| Crystal | Case | Functional | Al-I distance (bond that the reaction forms) [Å] | Al-I Mayer bond order (bond that the reaction forms) |
|---|---|---|---|---|
| product complex of the gas-phase ligand exchange HfI₄ + Al(N(CH₃)₂)3 → Hf(N(CH₃)₂)I3 + Al(N(CH₃)₂)2I | multiplicity: singlet | ωB97X-D3(BJ) | 2.50 | 1.16 |